Relaxed structures from a DFT study of N on O's site near the interface of amorphous HfO2 on amorphous InGaZn4O7

They can include metastable forms and reference structures, such as a clean host or a free molecule. Learned potentials proposed many of the starting structures, and made any amorphous part.

A periodic cell (Ga11Hf40In11NO156Zn44, charge +4, net moment 1 μB), relaxed in r2SCAN:
263
Lattice="11 0 0 0 11 0 0 0 26.5684" pbc="T T T"
O 4.957 3.438 0.45
O 4.896 0.742 0.569
O 3.077 6.76 0.631
O 10.886 6.989 0.621
In 1.278 2.697 0.843
Zn 10.96 10.909 1.007
O 6.295 9.109 1.054
O 9.69 9.47 1.062
O 1.906 10.007 1.055
Zn 7.311 7.337 1.236
O 1.565 4.668 1.426
O 6.188 5.786 1.537
Zn 5.939 2.098 1.634
Zn 2.736 8.44 1.719
In 7.941 10.45 1.686
Zn 3.369 0.27 1.795
O 10.756 1.668 1.989
Zn 4.342 6.023 2.016
O 7.728 1.463 2.241
Zn 10.168 7.919 2.256
O 2.559 1.942 2.361
O 8.882 4.212 2.689
Ga 9.189 2.432 2.797
Zn 6.92 4.58 2.833
O 8.373 7.417 2.866
O 4.109 7.801 2.9
Zn 5.477 9.044 2.965
O 5.59 3.222 3.12
Zn 1.406 5.26 3.211
O 3.419 5.428 3.647
O 6.992 10.042 3.619
O 4.046 10.577 3.606
Zn 0.906 1.9 3.678
O 0.097 6.614 3.655
In 3.629 3.242 3.764
O 10.3 9.265 3.965
In 9.015 5.822 4.184
Zn 5.728 0.406 4.411
O 1.603 3.595 4.359
O 9.896 1.918 4.494
O 2.197 8.445 4.538
Zn 8.263 8.867 4.645
Zn 10.177 0.018 4.754
O 7.15 4.908 4.756
Ga 3.52 6.991 4.757
Ga 0.417 8.039 4.818
O 1.363 0.421 5.017
Ga 2.827 10.153 4.981
O 4.749 2.001 5.145
Zn 6.184 3.36 5.372
O 5.075 7.453 5.621
O 8.267 7.276 5.718
Zn 1.008 4.713 5.908
O 10.042 5.022 5.864
Zn 9.494 3.144 6.091
O 8.893 10.389 6.077
O 2.389 6.118 6.233
Zn 6.506 6.176 6.151
O 6.061 10.875 6.315
Ga 1.183 1.407 6.626
O 0.097 7.922 6.604
O 7.722 2.441 6.676
Zn 5.393 9.025 6.723
O 3.467 9.823 6.698
O 5.307 4.518 6.84
Ga 7.708 0.543 6.918
Zn 4.625 1.178 6.872
O 0.419 3.038 6.89
In 9.436 6.593 7.359
Zn 10.223 9.587 7.379
O 2.787 1.253 7.491
Zn 3.688 5.26 7.52
O 0.071 0.347 7.655
Zn 1.839 7.517 7.685
O 7.608 5.522 7.953
O 6.349 8.329 8.3
In 6.574 3.634 8.351
Ga 2.682 10.496 8.405
O 5.234 2.008 8.525
O 7.723 0.276 8.722
Zn 0.62 3.876 8.71
O 10.73 5.602 8.713
O 9.415 8.401 8.732
O 1.474 9.126 8.743
O 3.437 6.892 8.833
O 2.581 4.162 8.878
Zn 3.295 2.371 9.226
Ga 0.251 0.922 9.422
Zn 4.635 8.342 9.382
O 4.217 10.245 9.518
Zn 5.779 0.534 9.617
In 6.739 6.421 9.611
In 7.716 9.334 9.762
O 2.036 0.733 9.854
O 10.724 2.593 9.852
O 5.319 4.884 9.989
In 10.966 8.946 10.286
Zn 8.285 1.377 10.383
O 7.373 3.135 10.368
O 10.118 10.861 10.351
In 3.277 5.481 10.453
Ga 10.315 5.901 10.464
O 6.058 7.989 10.803
O 8.457 6.104 10.857
O 4.043 2.11 11.047
O 0.602 7.109 10.989
O 6.942 10.973 11.078
Zn 5.577 3.348 11.32
O 8.944 8.846 11.472
In 3.365 10.988 11.473
Zn 8.443 4.247 11.613
O 10.448 4.546 11.734
Zn 10.825 2.613 11.822
O 1.623 9.776 11.886
O 2.284 4.569 12.104
O 3.735 6.858 12.085
Zn 2.105 7.932 12.088
O 9.108 1.61 12.241
Zn 9.363 10.621 12.194
Zn 2.755 2.643 12.468
Zn 8.293 7.364 12.509
Ga 5.182 7.951 12.496
O 4.709 9.73 12.53
Zn 6.369 10.761 12.915
O 5.161 3.997 13.135
Zn 0.604 5.46 13.064
O 1.001 1.79 13.153
O 3.735 0.94 13.448
O 6.518 7.024 13.4
Zn 1.042 10.804 13.536
O 8.207 4.101 13.554
Zn 3.534 5.14 13.575
O 6.554 1.588 13.747
O 1.38 7.194 13.711
Ga 8.273 2.261 13.798
O 9.547 6.66 13.839
O 10.214 9.996 13.828
Zn 6.492 5.066 13.968
Zn 10.716 8.139 14.265
O 7.149 9.576 14.275
O 3.001 3.213 14.446
Zn 4.061 10.31 14.61
Hf 4.849 2.231 14.664
O 0.002 4.319 14.675
O 4.485 8.321 14.744
O 2.084 9.97 15.001
O 9.283 1.475 15.115
Hf 1.174 2.771 15.085
Hf 9.292 5.272 15.309
Hf 2.542 7.801 15.345
Hf 8.748 10.321 15.334
O 3.134 5.868 15.364
Hf 6.507 7.849 15.471
O 7.273 5.897 15.605
O 4.801 0.696 16.028
O 5.214 3.797 15.98
O 0.62 7.906 16.09
O 8.471 8.329 16.066
O 8.263 3.756 16.226
O 0.777 1.269 16.293
O 7.591 0.399 16.602
O 10.266 10.002 16.586
O 1.981 3.483 16.872
Hf 3.537 4.772 17.03
O 5.313 6.455 16.999
O 5.893 9.024 17.026
Hf 1.294 10.316 16.977
Hf 8.841 2.024 17.141
O 9.81 5.997 17.126
O 2.863 8.712 17.189
Hf 6.649 4.64 17.332
Hf 10.073 8.014 17.376
Hf 5.862 10.993 17.656
O 10.295 3.459 18.065
O 7.281 2.724 18.246
Hf 4.46 7.88 18.157
O 2.067 0.539 18.348
O 10.105 0.956 18.377
Hf 0.992 2.209 18.352
O 3.01 6.164 18.422
O 4.929 4.178 18.484
O 0.338 9.282 18.63
O 7.706 5.77 18.761
O 8.767 8.555 18.898
O 4.685 9.817 18.962
O 7.429 0.085 19.079
O 5.122 1.413 19.231
Hf 9.631 5.045 19.155
O 2.279 3.637 19.368
O 0.308 6.682 19.367
Hf 9.336 10.514 19.586
O 5.577 7.293 19.825
Hf 4.181 3.132 20.034
Hf 1.855 5.533 20.104
Hf 7.182 1.884 20.185
Hf 7.654 7.467 20.161
O 8.604 3.538 20.355
Hf 1.074 8.651 20.356
O 0.551 1.881 20.474
Hf 4.357 10.878 20.583
O 10.903 4.549 20.777
O 2.696 7.423 20.79
O 2.416 10.156 20.802
O 8.905 1.031 20.889
O 8.954 6.252 20.977
O 5.921 3.304 21.122
O 10.904 10.232 21.07
O 3.329 1.577 21.195
O 3.6 4.841 21.29
O 8.432 9.365 21.277
O 6.16 0.484 21.492
Hf 9.947 2.665 21.526
Hf 1.521 0.741 21.746
Hf 4.703 7.261 21.678
O 4.867 9.304 21.795
O 0.008 7.801 22.015
O 6.789 7.769 22.083
O 1.408 5.685 22.373
Hf 10.215 5.776 22.471
Hf 6.81 9.858 22.453
O 8.008 2.547 22.877
O 1.721 2.839 22.933
Hf 6.5 3.972 22.923
O 5.692 5.819 22.85
Hf 10.071 9.704 22.914
O 10.813 0.988 23.025
Hf 2.884 4.375 23.137
O 10.35 3.824 23.247
O 1.343 9.545 23.285
Hf 1.565 7.493 23.397
O 3.588 7.542 23.399
O 8.391 10.736 23.5
O 8.217 5.351 23.57
O 4.642 3.422 23.674
O 8.995 8.065 23.745
O 2.431 0.593 24.018
Hf 7.144 7.083 24.076
O 6.294 8.988 24.362
O 5.926 0.784 24.531
Hf 0.427 2.33 24.489
O 10.943 6.485 24.489
Hf 7.96 1.296 24.603
Zn 8.957 4.01 24.722
O 2.717 5.602 24.8
N 3.194 1.247 24.861
O 6.835 3.344 25.079
O 10.646 9.705 25.054
O 2.679 2.429 25.313
Hf 1.72 10.055 25.343
O 9.518 2.296 25.356
Hf 4.942 2.363 25.383
O 5.638 6.456 25.416
Hf 3.896 7.383 25.397
O 1.751 7.977 25.399
Hf 9.888 7.95 25.682
O 3.849 9.421 25.707
O 0.593 3.94 25.755
Hf 5.777 10.216 25.932
O 8.092 7.189 26.017
O 0.839 0.896 26.084
O 7.637 0.104 26.266
Hf 1.273 5.806 26.332
Zn 6.071 4.866 26.4

A periodic cell (Ga11Hf40In11NO156Zn44, charge +2, net moment 1 μB), relaxed in r2SCAN:
263
Lattice="11 0 0 0 11 0 0 0 26.5684" pbc="T T T"
O 4.427 8.584 0.152
O 10.981 7.138 0.54
O 2.951 6.468 0.683
O 9.688 9.487 0.895
In 1.284 2.514 1.022
O 6.831 8.942 0.95
Zn 7.376 7.05 1.132
O 1.969 10.037 1.067
Zn 0.118 10.765 1.087
Zn 5.768 1.822 1.29
O 6.168 5.537 1.308
O 5.144 10.97 1.432
O 1.162 4.506 1.542
Zn 2.881 8.384 1.46
In 7.988 10.549 1.602
Zn 4.431 6.006 1.996
Zn 3.319 0.087 2.118
O 10.763 1.483 2.128
Zn 10.152 7.888 2.193
O 7.727 1.471 2.253
O 2.553 1.823 2.541
O 5.322 3.23 2.514
Zn 5.534 9.14 2.571
O 8.857 4.108 2.702
Zn 6.875 4.319 2.701
Ga 9.214 2.343 2.848
O 8.411 7.247 2.788
O 4.211 7.812 2.865
Zn 1.446 5.213 3.268
O 3.434 5.426 3.615
O 7.034 9.984 3.571
In 3.704 3.217 3.744
O 0.079 6.539 3.655
Zn 0.928 1.857 3.819
O 10.254 9.203 3.893
O 3.976 10.568 3.948
In 9.003 5.708 4.138
Zn 5.766 0.275 4.373
O 1.695 3.548 4.457
O 2.168 8.38 4.53
Zn 8.205 8.736 4.503
O 9.904 1.881 4.572
O 7.038 4.888 4.608
Ga 3.581 7.043 4.632
Ga 0.381 7.981 4.773
Zn 10.134 10.942 4.756
O 5.009 2.075 5.021
O 1.258 0.298 5.115
Ga 2.742 10.043 5.157
Zn 6.349 3.375 5.5
O 8.256 7.205 5.669
O 5.045 7.406 5.684
Zn 1.03 4.711 5.941
O 10.033 4.974 5.869
Zn 6.504 6.155 6.098
O 8.86 10.36 6.098
Zn 9.543 3.09 6.159
O 2.382 6.123 6.242
O 5.993 10.86 6.359
O 0.081 7.95 6.575
Ga 1.171 1.361 6.669
O 7.748 2.426 6.738
Zn 5.363 8.995 6.739
Zn 4.669 1.32 6.771
Ga 7.675 0.504 6.931
O 0.455 3.014 6.935
O 5.334 4.516 6.879
O 3.3 9.507 6.864
In 9.452 6.588 7.332
O 2.847 1.139 7.398
Zn 10.194 9.577 7.385
Zn 3.696 5.311 7.481
Zn 1.976 7.676 7.555
O 0.049 0.333 7.704
O 7.62 5.53 7.961
O 6.348 8.348 8.334
In 6.573 3.663 8.422
O 5.225 2.026 8.503
Ga 2.674 10.47 8.46
O 7.696 0.274 8.741
Zn 0.64 3.895 8.734
O 10.687 5.582 8.727
O 3.478 6.912 8.835
O 9.399 8.391 8.753
O 1.444 9.119 8.813
O 2.604 4.158 8.876
Zn 3.314 2.369 9.212
Ga 0.234 0.934 9.449
Zn 4.639 8.363 9.433
Zn 5.75 0.553 9.622
In 6.742 6.464 9.601
O 4.201 10.257 9.584
O 2.04 0.786 9.825
O 10.678 2.607 9.825
In 7.71 9.351 9.795
O 5.345 4.902 10.021
In 10.951 8.948 10.312
Zn 8.278 1.363 10.414
O 7.374 3.127 10.403
In 3.288 5.517 10.437
O 10.098 10.88 10.38
Ga 10.288 5.924 10.464
O 6.056 8.003 10.844
O 8.434 6.124 10.876
O 4.078 2.096 11.038
O 0.558 7.114 11.059
O 6.913 10.991 11.091
Zn 5.581 3.357 11.349
O 8.94 8.868 11.5
In 3.332 10.989 11.518
Zn 8.425 4.271 11.634
O 10.425 4.563 11.727
Zn 10.787 2.639 11.781
O 1.588 9.803 11.917
O 2.295 4.591 12.071
O 3.718 6.885 12.095
Zn 2.077 7.964 12.155
Zn 9.411 10.632 12.237
O 9.098 1.609 12.28
Zn 2.761 2.672 12.404
Zn 8.297 7.384 12.537
Ga 5.175 7.95 12.55
O 4.707 9.736 12.58
Zn 6.382 10.768 12.93
O 1.033 1.837 12.993
Zn 0.59 5.449 13.056
O 5.159 4.002 13.153
O 6.54 7.026 13.417
O 3.724 0.943 13.46
O 8.196 4.109 13.569
Zn 3.518 5.14 13.571
Zn 1.046 10.881 13.681
O 6.556 1.599 13.777
Ga 8.278 2.273 13.838
O 1.39 7.132 13.76
O 9.547 6.675 13.874
O 10.211 9.989 13.872
Zn 6.488 5.08 13.971
Zn 10.746 8.137 14.291
O 7.147 9.586 14.292
O 2.984 3.22 14.418
O 10.958 4.284 14.644
Zn 4.084 10.264 14.597
Hf 4.828 2.219 14.665
O 4.515 8.226 14.74
O 2.179 9.751 14.883
Hf 1.165 2.713 14.994
O 9.296 1.52 15.173
Hf 9.294 5.267 15.322
O 3.137 5.772 15.392
Hf 2.574 7.723 15.393
Hf 8.736 10.325 15.36
Hf 6.503 7.837 15.515
O 0.971 0.891 15.639
O 7.271 5.891 15.608
O 4.785 0.691 16.033
O 5.168 3.774 16.011
O 0.64 7.951 16.134
O 8.468 8.34 16.103
O 8.225 3.774 16.251
O 7.561 0.437 16.593
O 10.242 10.01 16.616
O 1.878 3.313 16.838
Hf 1.304 10.279 16.851
Hf 3.438 4.627 17.045
O 5.374 6.534 17.014
O 5.868 9.08 17.024
O 9.822 6.016 17.131
Hf 8.768 2.062 17.192
O 2.879 8.762 17.186
Hf 6.607 4.691 17.348
Hf 10.093 8.033 17.424
Hf 5.851 0.035 17.675
O 10.294 3.49 18.048
O 1.961 0.66 18.116
Hf 4.445 7.917 18.167
O 10.155 1.026 18.322
O 7.259 2.807 18.317
O 2.965 6.175 18.263
Hf 0.948 2.28 18.524
O 4.897 4.214 18.483
O 0.308 9.392 18.643
O 7.702 5.813 18.764
O 8.753 8.635 18.896
O 4.715 9.862 18.996
O 7.462 0.198 19.07
Hf 9.611 5.065 19.155
O 5.11 1.461 19.271
O 2.328 3.733 19.291
O 0.33 6.838 19.327
Hf 9.377 10.575 19.55
O 5.638 7.353 19.765
Hf 1.892 5.656 20.021
Hf 4.202 3.2 20.086
Hf 7.681 7.519 20.15
Hf 7.212 1.942 20.286
Hf 1.077 8.733 20.335
O 8.649 3.607 20.365
O 2.806 7.577 20.52
O 0.661 1.971 20.557
Hf 4.378 10.944 20.607
O 10.986 4.632 20.705
O 2.427 10.255 20.652
O 8.98 1.085 20.848
O 9.058 6.35 20.897
O 5.927 3.378 21.124
O 3.661 5.072 21.096
O 10.901 10.333 21.054
O 3.341 1.633 21.271
O 8.424 9.466 21.289
O 6.179 0.502 21.549
Hf 10.015 2.703 21.548
Hf 4.723 7.348 21.579
Hf 1.573 0.666 21.869
O 4.818 9.364 21.862
O 6.794 7.809 22.046
O 10.982 7.984 22.055
O 1.465 5.947 22.272
Hf 10.314 5.864 22.397
Hf 6.795 9.851 22.521
O 7.939 2.529 22.718
O 5.657 5.84 22.679
Hf 6.626 4.07 22.934
Hf 9.937 9.881 22.866
O 10.818 1.2 22.959
Hf 3.224 4.959 23.097
O 1.526 9.774 23.097
O 10.418 3.915 23.178
O 3.569 7.235 23.313
O 2.121 3.396 23.356
O 8.306 5.481 23.384
Hf 1.545 7.722 23.465
O 8.243 10.895 23.549
O 4.743 3.586 23.651
O 8.83 8.307 23.791
O 2.18 1.039 23.913
Hf 7.123 7.054 24.083
O 6.17 8.921 24.399
O 4.875 0.477 24.495
Hf 0.52 2.569 24.517
O 10.974 6.763 24.45
Hf 7.913 1.58 24.649
Hf 3.684 2.296 24.783
O 10.741 9.729 24.831
Zn 9.106 4.324 24.925
O 2.461 5.718 24.875
O 7.227 3.599 24.985
Hf 1.722 10.443 25.134
O 9.598 2.098 25.208
O 5.599 6.163 25.248
O 2.202 8.444 25.256
N 3.971 0.1 25.468
Hf 3.877 7.149 25.506
O 10.848 4.215 25.735
Hf 9.842 8.084 25.654
O 2.185 3.089 25.845
O 8.2 6.939 25.894
O 0.773 0.942 26.138
Hf 5.71 10.009 26.105
O 7.231 0.426 26.206
Zn 5.893 4.423 26.248
O 4.968 2.705 26.278
Hf 1.094 5.613 26.434

A periodic cell (Ga11Hf40In11NO156Zn44, charge +1, net moment 2 μB), relaxed in r2SCAN:
263
Lattice="11 0 0 0 11 0 0 0 26.5684" pbc="T T T"
O 4.287 8.782 0.034
O 10.934 7.118 0.55
O 2.951 6.543 0.624
In 1.51 2.525 0.846
O 6.749 8.963 0.912
O 9.72 9.494 0.915
Zn 7.347 7.103 1.133
Zn 0.144 10.81 1.085
O 6.17 5.552 1.326
O 1.343 4.501 1.433
O 5.182 0.005 1.496
Zn 5.907 1.821 1.456
Zn 2.835 8.396 1.474
O 1.839 9.991 1.558
In 8.005 10.503 1.625
O 10.873 1.608 2.018
Zn 4.419 6.036 1.954
Zn 3.34 0.078 2.17
Zn 10.169 7.935 2.196
O 7.802 1.449 2.325
O 2.648 1.879 2.475
Zn 5.531 9.174 2.546
O 5.419 3.256 2.613
O 8.912 4.144 2.677
Zn 6.939 4.387 2.711
Ga 9.304 2.378 2.777
O 8.421 7.271 2.786
O 4.231 7.823 2.835
Zn 1.463 5.192 3.196
O 3.45 5.444 3.585
O 0.122 6.536 3.631
O 7.053 9.969 3.581
Zn 0.992 1.862 3.716
In 3.743 3.246 3.75
O 10.266 9.195 3.922
O 4.031 10.57 3.992
In 9.048 5.735 4.127
Zn 5.812 0.278 4.39
O 1.719 3.558 4.417
O 9.975 1.892 4.512
Zn 8.231 8.74 4.509
O 7.105 4.895 4.632
Ga 3.618 7.051 4.607
O 2.206 8.373 4.554
Zn 10.167 10.96 4.732
Ga 0.42 7.975 4.763
O 5.027 2.077 5.039
O 1.301 0.321 5.081
Ga 2.763 10.047 5.156
Zn 6.378 3.373 5.476
O 8.286 7.216 5.676
O 5.074 7.408 5.671
Zn 1.062 4.715 5.909
O 10.067 4.982 5.854
Zn 9.579 3.089 6.104
Zn 6.535 6.16 6.098
O 8.899 10.388 6.093
O 2.411 6.116 6.237
O 6.028 10.862 6.373
Ga 1.199 1.37 6.637
O 0.111 7.946 6.568
O 7.787 2.432 6.722
Zn 5.38 8.998 6.732
Zn 4.692 1.313 6.776
Ga 7.709 0.515 6.934
O 0.485 3.021 6.912
O 5.358 4.519 6.87
O 3.32 9.512 6.87
In 9.478 6.59 7.327
O 2.865 1.146 7.396
Zn 10.225 9.579 7.368
Zn 3.719 5.311 7.477
Zn 2.005 7.681 7.542
O 0.088 0.336 7.687
O 7.638 5.538 7.96
O 6.361 8.354 8.332
In 6.596 3.667 8.411
O 5.246 2.032 8.504
Ga 2.684 10.478 8.457
O 7.716 0.284 8.745
Zn 0.658 3.898 8.713
O 10.702 5.581 8.719
O 9.416 8.406 8.743
O 3.5 6.918 8.83
O 1.459 9.122 8.808
O 2.621 4.166 8.873
Zn 3.328 2.376 9.204
Ga 0.246 0.943 9.433
Zn 4.649 8.375 9.436
Zn 5.761 0.563 9.63
In 6.746 6.476 9.593
O 4.211 10.268 9.585
O 2.051 0.794 9.821
O 10.69 2.616 9.809
In 7.723 9.36 9.792
O 5.358 4.909 10.02
In 10.964 8.963 10.305
Zn 8.29 1.363 10.424
O 7.379 3.127 10.396
In 3.302 5.527 10.438
O 10.115 10.9 10.384
Ga 10.299 5.929 10.453
O 6.067 8.016 10.843
O 8.444 6.134 10.859
O 4.083 2.11 11.033
O 0.564 7.123 11.042
O 6.921 10.996 11.095
Zn 5.583 3.366 11.351
In 3.334 0 11.518
O 8.959 8.884 11.493
Zn 8.429 4.277 11.613
O 10.427 4.563 11.71
Zn 10.778 2.637 11.771
O 1.589 9.806 11.907
O 2.297 4.603 12.064
O 3.723 6.907 12.079
Zn 2.075 7.965 12.147
O 9.093 1.607 12.293
Zn 9.428 10.636 12.257
Zn 2.746 2.676 12.391
Zn 8.308 7.397 12.518
Ga 5.176 7.968 12.558
O 4.722 9.76 12.575
Zn 6.396 10.789 12.945
O 1.021 1.827 12.976
Zn 0.581 5.446 13.051
O 5.14 4.018 13.156
O 6.561 7.049 13.397
O 3.71 0.957 13.453
O 8.175 4.107 13.536
Zn 3.482 5.125 13.607
O 1.394 7.122 13.746
Zn 1.048 10.879 13.681
O 6.539 1.623 13.783
O 9.552 6.666 13.842
Ga 8.27 2.274 13.856
Zn 6.477 5.109 13.934
O 10.217 9.978 13.898
Zn 10.743 8.117 14.309
O 7.174 9.606 14.301
O 2.949 3.222 14.391
O 10.936 4.264 14.613
Zn 4.083 10.277 14.584
Hf 4.803 2.249 14.67
O 4.532 8.222 14.702
O 2.185 9.746 14.861
Hf 1.14 2.696 14.992
O 9.309 1.526 15.181
Hf 9.262 5.247 15.276
O 3.101 5.769 15.432
Hf 2.589 7.729 15.37
Hf 8.765 10.308 15.406
Hf 6.527 7.857 15.511
O 0.967 0.866 15.629
O 7.244 5.896 15.579
O 4.766 0.695 16.012
O 5.089 3.777 16.04
O 0.65 7.942 16.122
O 8.483 8.331 16.111
O 8.172 3.757 16.199
O 7.555 0.446 16.583
O 10.252 9.983 16.7
O 1.847 3.31 16.824
Hf 1.315 10.253 16.857
O 5.367 6.563 16.999
O 5.886 9.099 17.021
Hf 3.378 4.659 17.117
O 9.774 5.99 17.055
O 2.92 8.764 17.14
Hf 8.741 2.084 17.198
Hf 6.59 4.721 17.336
Hf 10.145 7.962 17.477
Hf 5.83 0.066 17.658
O 10.248 3.494 18.041
O 1.924 0.662 18.115
Hf 4.468 7.932 18.158
O 10.124 1.023 18.326
O 7.242 2.853 18.312
O 2.957 6.239 18.356
Hf 0.901 2.282 18.519
O 4.883 4.29 18.493
O 0.473 9.244 18.637
O 7.674 5.842 18.722
O 8.79 8.633 18.926
O 4.681 9.893 18.968
O 7.424 0.244 19.054
Hf 9.567 5.097 19.14
O 5.09 1.506 19.221
O 2.288 3.798 19.242
O 0.161 6.642 19.177
Hf 9.294 10.599 19.558
O 5.574 7.381 19.823
Hf 4.181 3.257 20.074
Hf 1.776 5.665 20.067
Hf 7.628 7.614 20.221
Hf 7.177 1.988 20.293
O 8.617 3.616 20.377
Hf 1.094 8.883 20.447
O 0.597 1.997 20.533
Hf 4.365 10.994 20.575
O 2.65 7.544 20.718
O 2.396 10.382 20.689
O 10.894 4.643 20.757
O 8.933 1.109 20.864
O 8.92 6.35 20.932
O 10.798 10.359 21.023
O 5.89 3.427 21.116
O 3.35 1.719 21.187
O 3.536 4.979 21.234
O 8.296 9.487 21.28
O 6.142 0.537 21.486
Hf 9.96 2.734 21.566
Hf 4.664 7.326 21.67
O 4.748 9.401 21.834
Hf 1.602 0.84 21.908
O 10.926 7.895 21.991
O 6.703 7.885 22.122
O 1.362 5.832 22.341
Hf 10.155 5.875 22.453
Hf 6.65 9.947 22.616
O 7.865 2.541 22.706
O 5.667 5.859 22.739
Hf 9.891 9.836 22.844
O 1.708 3.039 22.932
O 10.855 1.119 23.042
Hf 6.526 4.055 22.973
O 1.342 9.687 22.985
Hf 2.854 4.561 23.129
O 10.279 3.919 23.224
O 8.232 5.454 23.447
O 3.555 7.416 23.376
Hf 1.51 7.636 23.404
O 8.263 10.875 23.535
O 4.585 3.452 23.633
O 2.606 0.758 23.79
O 8.828 8.222 23.752
Hf 7.075 7.064 24.102
O 5.679 0.644 24.368
Hf 0.408 2.526 24.55
O 10.931 6.726 24.462
O 6.113 8.918 24.469
Hf 7.745 1.49 24.631
Hf 4.074 1.923 24.846
O 2.45 5.692 24.803
O 10.609 9.753 24.821
Zn 9.054 4.189 24.93
O 7.096 3.566 24.985
Hf 1.629 10.389 24.95
O 9.477 2.148 25.187
O 5.555 6.187 25.326
O 2.008 8.406 25.251
Hf 3.865 7.213 25.434
O 2.328 2.924 25.511
Hf 9.818 8.081 25.649
O 10.913 4.182 25.75
O 8.163 6.984 25.914
N 3.557 10.879 25.935
O 0.785 0.92 26.048
Hf 5.679 10.204 26.055
O 7.371 0.382 26.331
Zn 5.864 4.418 26.294
O 5.009 2.631 26.445
Hf 1.086 5.679 26.386
